First-principles data

- NaLa2Sb3O11 (Pn-3): HSE06 theoretical bandgap 2.7 eV